Task: estimate the r2SCAN on r2SCAN+rVV10 geometries result for an O atom (in a molecule with no bond to the surface; bonded to C and Hf; O-C 1.39 Å, O-Hf 1.93 Å; one of 3 alike) of intact adsorbed Hf(OMe)4 on Ru(0001) fully covered with fcc-site H (areal coverage of 0.99 per square nanometer).
Answer: O Bader charge (ground state) -1.24 e

Task: estimate the LDA on r2SCAN+rVV10 geometries result for a wurtzite Al0.67Sc0.33N(0001) thin-film capacitor with its top and bottom Mo(110) electrodes shorted together (8 cation planes thick, ordered alloy with zigzag chains of the rarer cation, bcc Mo strained to fit the film, abrupt single-domain model, with 1 N removed and 1 O added for each outermost cation at its top interface, polarized away from the top interface) (remark: not checked against measurements).
Answer: electric field across the film thickness (negative when opposing the polarisation) 2.4 MV/cm

Q: What does optB86b-vdW on r2SCAN geometries give for lithium diffusion via vacancies in Nb2N (niobium subnitride) (No. 162) (substituting for Nb, as a complex with a vacant Nb site) (remark: not checked against measurements; activation energies built on it missed their lab check)?
A: The migration barrier within the (001) plane is 3.03 eV, the upper bound on the 3D migration barrier is 3.47 eV and the highest transition-state energy among the impurity hops, referenced to the ground-state impurity–vacancy complex is 1.42 eV.

Q: What does r²SCAN give for S diffusion along the Σ13 (320)[001] symmetric tilt grain boundary in fcc Cu (remark: this method missed its lab check; may depend on the cell's width)?
A: The activation energy in the easiest direction minus the bulk value is -0.63 eV and the activation enthalpy of s·δ·Dgb relative to volume diffusion, lowest-energy direction is -1.51 eV.

Task: estimate the DD-PBE0 on HSE06 geometries result for a substitutional manganese impurity at the gallium site adjacent to a substitutional scandium impurity at the gallium site in wurtzite gallium(III) nitride (No. 186) (charge +2, spin 1, about Cs symmetry, nucleus: Mn with 4 N at 1.78 to 1.81 Å, part of the defect and with the most spin) (remark: not checked against measurements).
Answer: manganese-55 quadrupolar coupling constant 7.31 MHz

Task: estimate the GGA-PBEsol result for O diffusion along the Σ7(321)[-111] STGB in fcc Au (remark: the same calculation in r2SCAN missed its lab check).
Answer: O interstitial migration barrier along [-111] 0.22 eV and O interstitial migration barrier along [1-45] 0.53 eV

Q: What does LDA on r2SCAN+rVV10 geometries give for a free-standing (011) slab of monoclinic (P21/c) Hf0.5Zr0.5O2 with 8 cation layers (cations ordered in alternating Hf and Zr planes, 1 HCl per surface, in-plane cell area 38 Å²) (remark: not checked against measurements)?
A: The surface energy (mean of both faces, relative to the crystal and free HCl at 0 K) is 0.6 J m-2, the relative energy (references: bulk monoclinic P21/c and free HCl, 0 K) is 165.2 meV per cation and the ΔE_ads per HCl vs. the bare slab (exothermic if negative) is -2.801 eV.

Q: What does rev-vdW-DF2 give for the reaction SiH4* → SiH3* + H* on Si-terminated C54-TiSi2(111) precovered with 3.9 (Cp) per nm² (surface cell area 1.82 nm²) (remark: this method missed its lab check on clean surfaces' barriers; the layer has a lower arrangement that the search missed; the saddle has no imaginary mode on a rigid slab; the barrier may be too low, as DFT didn't follow the whole path)?
A: The Ea from the adsorbed reactant is 0.73 eV and the transition-state energy relative to the gas-phase reactant is 0.46 eV.

Task: estimate the PBEsol ΔSCF on r2SCAN+rVV10 geometries result for a surface Ta atom (bonded to 10 Ta, and to 2 Cl of the adsorbate; 0.1 Å above the adsorbate-free surface's top heavy atom) beside the adsorbed product of the step WCl5 → WCl4* + Cl* on adsorbate-free Ta (110) facet (areal coverage of 0.81 per square nanometer) (remark: its lab check passed, but had no case like this; the product may have lower forms).
Answer: binding energy of the Ta 4f7/2 photoemission line (zero at the Fermi level, calibrated using one measured line) 22.16 eV and Ta 4f7/2 relative binding energy (substrate line set to zero) 0.59 eV

Task: estimate the HSE06 ΔSCF result for an added O atom (bonded to 2 Si at 1.66 to 1.98 Å and 1 Al at 1.91 Å; 0.4 Å into the amorphous SiO2 from the interface) at interstitial O (charge -2; 0.4 Å into the amorphous SiO2 from the interface) in a stack of a-Al2O3/a-SiO2 stack (remark: atoms' shifts narrowly missed their lab check; one small model of the interface; includes a wider rearrangement of the stack; atoms move off their sites; a lower structure may be missing; includes this model's interface dipole; not converged with the cell's size).
Answer: O 1s binding energy shift relative to the average inside the defect-free amorphous Al2O3 -0.86 eV

Q: What does r2SCAN+rVV10 give for the etch step (*Ge)2GeBr2 → the surface without it + GeBr2(g) (GeBr2 leaving; once the site has reacted with 1 HBr) on Ge(111), with one Br on each top Ge atom (1.25 nm² cell) (remark: includes the strain of a crowded layer)?
A: The out-of-plane dipole change per cell at the transition state (relative to the surface before reaction, positive outwards) is -0.09 e Å.

Q: What does finite-field PBEsol give for those unreacted C-H bonds that were held in place (11 per cell) around the step C-H* + MoO2Cl2 → C-MoO2Cl* + HCl on H-terminated diamond(111) (one H per surface C atom) (cell area 0.9 nm²) (remark: not checked against measurements; the product may have lower forms; each bond is taken as a local mode)?
A: The total infrared stretching intensity after the reaction step, polarised perpendicular to the surface is 74 km/mol.

Task: estimate the r²SCAN result for an In atom (bonded to 5 O; to 6 O without the defect; 3.36 Å from the defect) at interstitial H (charge -1; as a hydroxyl; nearest metals Ga at 2.4 Å, In at 2.5 Å, Ga at 2.5 Å, Zn at 2.6 Å and Zn at 2.6 Å) in amorphous phase of In-Ga-Zn-O with 5:1:6 cation stoichiometry (remark: not checked against measurements; a learned potential made the glass; it may ionize in a larger cell; metals trap two of the electrons, and in HSE06 such forms are almost never as stable as charge +1; includes a lasting rearrangement of the glass; without the cell's charged background, about 0.2 eV higher per unit of positive charge; with the core hole its sign may differ).
Answer: initial-state In 1s core-level shift (CLS) from the mean In binding energy in the defect-free film -0.12 eV and change in the atom's initial-state In 1s binding energy on introducing the defect -0.27 eV

Task: estimate the r2SCAN-D4//ωB97X-D3(BJ) result for an intermediate of the gas-phase silylation Mo(CH2CHCH2)Cp(CO)2 + Si2Cl6 → Mo(SiCl3)Cp(CO)2 + SiCl3CH2CHCH2 (singlet, whose only reacting bonds are the old Mo-C and the new Mo-Si, off the path) (remark: not checked against measurements).
Answer: relative enthalpy ΔH at 298 K (isolated reactants taken as zero) 96.6 kJ mol⁻¹

Q: What does r²SCAN give for a Ga atom (bonded to 4 O; 3.70 Å from the defect) at an O vacancy (charge 0; the missing O was bonded to 1 In and 2 Zn; nearest metals Zn at 1.8 Å, In at 1.8 Å, Zn at 1.8 Å, In at 3.4 Å and In at 3.4 Å) in amorphous phase of In-Ga-Zn-O with 1:3:2 cation stoichiometry (remark: not checked against measurements; a learned potential made the glass; with the core hole its sign may differ)?
A: The initial-state Ga 1s core-level shift (CLS) from the mean Ga binding energy in the defect-free film is 0.13 eV and the change in the atom's initial-state Ga 1s binding energy on introducing the defect is -0.01 eV.

Task: estimate the LAK ΔSCF on r2SCAN geometries result for an In atom (neighbours O at 2.05, 2.17, 2.17 and 2.28 Å; H at 1.77 Å; nearest metal Zn at 2.99 Å; 1.77 Å from the defect) at an O vacancy with one H 2.2 Å away (charge -1; as H on metal; the missing O was bonded to 3 In and 1 Ga; the metals nearest to the vacant site are Ga at 1.6 Å, In at 2.2 Å, In at 2.5 Å, In at 2.5 Å and Ga at 3.4 Å) in amorphous In-Ga-Zn oxide (In:Ga:Zn = 2:1:2) (remark: not checked against measurements; a learned potential made the glass; it may ionize in a larger cell; metals trap two of the electrons, and in HSE06 such forms are almost never as stable as charge +1; without the cell's charged background, about 0.2 eV higher per unit of positive charge).
Answer: core-electron binding energy shift ΔCEBE of In 3d from the In mean in the defect-free film -0.12 eV

Task: estimate the HSE06 on r2SCAN geometries result for an In atom (bonded to 5 O; 3.80 Å from the defect) at interstitial H (charge -1; as H on metal; nearest metals In at 2.1 Å, In at 2.2 Å, In at 2.4 Å, In at 2.5 Å and In at 3.2 Å) in amorphous In2O3 (remark: such values missed their lab check, which had only other elements; a learned potential made the glass; usually not the lowest form at this charge; includes a lasting rearrangement of the glass).
Answer: ¹¹⁵In nuclear quadrupole coupling constant (C_Q) -140 MHz

Task: estimate the r2SCAN+rVV10//rev-vdW-DF2 result for solid Fe(C8H18N)2 (C8H18N has SMILES CC(C)(C)[N-]C(C)(C)C) (molecular solid, space group P212121, 4 formula units in the primitive cell) (remark: the same calculation in rev-vdW-DF2 missed its lab check on differences between like compounds).
Answer: electronic sublimation energy (no vibrational corrections) 118.3 kJ mol⁻¹ and ΔH_sub(298 K) estimated as ΔE_static − 2RT 113.3 kJ mol⁻¹

Q: What does r2SCAN with HSE06 band edges give for a substitutional bromine impurity at the nitrogen site in c-boron nitride (remark: the host's gap may be too narrow)?
A: The (+1/0) donor level above the valence band is 5.13 eV and the (+1/0) donor level below the conduction band is 0.66 eV.

Task: estimate the PBEsol on HSE06 geometries result for a substitutional hafnium impurity at the silicon site adjacent to lithium in an interstitial position in quartz (silicon dioxide) (No. 154) (q = 0, S = 1/2, approximately C2 symmetry) (remark: this charge is never the stable one).
Answer: spin population summed over all Hf atoms 0.51 electrons, spin population summed over all Li atoms 0.01 electrons, spin population summed over all O atoms 0.43 electrons and spin population summed over all Si atoms 0.05 electrons

Task: estimate the ωB97M-V//ωB97X-D3(BJ) result for gaseous Zr(NCO)(NMe2)3 (name: tris(dimethylamido)(isocyanato)zirconium).
Answer: Zr 4d character of the added electron's orbital in the geometry-optimised anion 81 %, Zr 5s character of the added electron's orbital in the geometry-optimised anion 8 %, C 2p character of the added electron's orbital in the geometry-optimised anion 4 % and √⟨r²⟩ of the excess-electron orbital at the anion's equilibrium structure 1.8 Å

Q: What does TASK give for C on Hf's site near the interface of amorphous HfO2 on amorphous SiO2 (0.1 Å into the amorphous SiO2 from interface 2, at a site bonded to 7 O) (remark: one site in one model; shallow levels aren't counted; includes a wider rearrangement of the stack)?
A: The stable charge state at the a-HfO2 VBM is 1 e and the stable charge state at the CBM of amorphous HfO2 is -4 e.

Q: What does r²SCAN give for a Zn atom (with a share of the trapped electrons; neighbours O at 1.85 and 2.10 Å; nearest metal Zn at 2.42 Å; 3.02 Å from the defect) at interstitial H (charge -1; as a hydroxyl; nearest metals Zn at 2.4 Å, Zn at 2.4 Å, In at 2.6 Å, Zn at 2.7 Å and In at 2.9 Å) in a-InZnO (In:Zn = 1:5) (remark: a learned potential made the glass; it may ionize in a larger cell; metals trap two of the electrons, and in HSE06 such forms are almost never as stable as charge +1)?
A: The sphere-projected s population difference for the same atom (defective minus defect-free) is 0.15.

Q: What does LAK on r2SCAN geometries give for an O atom (neighbours Ga at 1.80 Å (which has 3 O), Ga at 1.86 Å (5 O), Zn at 2.00 Å (4 O); 3.19 Å from the defect) at an O vacancy holding one H (charge 0; as H on metal; the missing O was bonded to 2 Ga and 1 Zn; nearest metals Ga at 1.7 Å, Ga at 1.8 Å, Zn at 2.0 Å, Zn at 3.8 Å and In at 3.8 Å) in amorphous InGaZnO4 (remark: a learned potential made the glass; it may ionize in a larger cell; this form is never the stable one in HSE06)?
A: The atomic s spin population ρs in the PAW sphere is 0.007 electrons and the on-site p spin magnetisation within the PAW radius is 0.076 electrons.